Calculated properties

We ran rev-vdW-DF2 on Al(N(CH3)2)2(Me-amd)(ads) on RuAl(110) (Al/Ru termination) (Me-amd: N,N'-dimethylacetamidinate) and found that its d(Al_ads–Ru_surf), shortest is 2.56 angstrom, its nearest-neighbour distance from adsorbate Al to surface Al is 2.72 angstrom, its d(N_ads–Ru_surf), shortest is 2.16 angstrom, its d(H_ads–Ru_surf), shortest is 1.99 angstrom, its longest Al-N bond length in the adsorbate is 1.97 angstrom and its longest C-N bond length in the adsorbate is 1.50 angstrom.